First-principles data

HSE06 predicts that a neutral titanium vacancy (12-fold site) in Ti6BP2 [P-62m] (relative to the pure elements, supercell of 27 atoms) (remark: doubtful: it includes the strain energy of another functional's geometry) has an energy of formation of 4.0 eV.
SevenNet-0 (machine-learned potential) gives a neutral F vacancy (4-fold site) in RbLi2F3 [I4/mmm] (30-atom cell, from the pure elements) an energy of formation of 5.6 eV.
WC gives neutral yttrium on the platinum site (12-fold site) in YPt3P [I4mm] (relative to the pure elements, supercell of 25 atoms) (remark: doubtful: it includes the strain energy of another functional's geometry) an energy of formation of -0.1 eV.
r²SCAN+rVV10+SOC predicts that a neutral sulfur vacancy (site 1 of 3) in ordered Pb2SnS1.5Se1.5 [Pmm2] (relative to the pure elements, supercell of 24 atoms) (remark: doubtful: it includes the strain energy of another functional's geometry) has an energy of formation of 2.3 eV.
HSE06 predicts that a neutral Te vacancy (site 2 of 2) in La4AsTe3 [R-3m] (32-atom cell, from the pure elements) (remark: doubtful: it includes the strain energy of another functional's geometry) has an energy of formation of 4.2 eV.
r²SCAN-L gives neutral nitrogen in an interstitial position in CrNi14Cu [P4/mmm] (relative to the pure elements, supercell of 32 atoms) (remark: doubtful: it includes the strain energy of another functional's geometry) an energy of formation of 0.5 eV.
PBEsol predicts that a neutral cobalt vacancy (site 2 of 2) in SrCo4O8 [R-3m] (relative to the pure elements, supercell of 26 atoms) has an energy of formation of 5.0 eV.
PBEsol predicts that a neutral manganese vacancy in Mn3Ir [Pm-3m] (32-atom supercell, Mn-rich conditions) (remark: doubtful) has an energy of formation of 0.5 eV.
SevenNet-0 (machine-learned potential) gives neutral nickel on the copper site (4-fold site) in Sr2Cu3NiAs4 [P-4m2] (relative to the pure elements, supercell of 30 atoms) an energy of formation of 0.0 eV.
LDA predicts that a neutral tin vacancy in SnZnSe2 [P6_3mc] (relative to the pure elements, supercell of 32 atoms) (remark: doubtful: it includes the strain energy of another functional's geometry) has an energy of formation of 2.1 eV.
SOGGA predicts that a neutral Sc vacancy (15-fold site) in Sc3Pd2Zn7 [C2/m] (36-atom cell, from the pure elements) (remark: doubtful: it includes the strain energy of another functional's geometry) has an energy of formation of 1.9 eV.
PBEsol predicts that a neutral Si-on-Mn antisite (site 1 of 2) in Mn4AuSiC2 [P-6m2] (32-atom cell, from the pure elements) has an energy of formation of 2.6 eV.